When C22H18CuLu2N2O18 in P-1 is calculated with HSE06, the sizes of the largest moments within atomic spheres (Cu) is 0.74 μB. We ran r²SCAN on Rh2TmGe2 in I4/mmm and found that its electrons per atom (filled shells, Tm 5d) is 2.0, its band centre from the Fermi level (filled shells, Tm 5d) is -3.06 eV, its electrons per atom (filled shells, Rh 4d) is 8.4, its band centre from the Fermi level (filled shells, Rh 4d) is -3.22 eV, its electrons per atom (filled shells, Ge 4s) is 1.3 and its band centre from the Fermi level (filled shells, Ge 4s) is -9.84 eV.